Simulation summary

Formula & Space group & System & Method & Result \\
\hline
Hf$_3$S$_2$Se$_2$Te$_2$ & P3m1 & -1.5% (0001) biaxial strain & rVV10 & lowest zone-centre optic mode frequency (negative when imaginary) 16.73 cm-1 \\
Mg2PbGeAs4 & I-4 & - & HSE & calculated E$_{gap}$ 0.93 eV \\
NaZn$_2$AlSe$_3$S & Cm & - & HSE & B$_0$ 53 GPa \\
TiVAlN & P-6m2 & - & GGA-PBEsol & elastic constant C$_{33}$ 336.0 GPa; elastic constant C$_{44}$ 143.0 GPa; Hill-averaged Poisson ratio 0.208; longitudinal sound speed in the polycrystalline material 8.527 km/s; aggregate shear-wave velocity V$_S$ 5.179 km/s; elastic Debye temperature θ$_D$ 741.9 K \\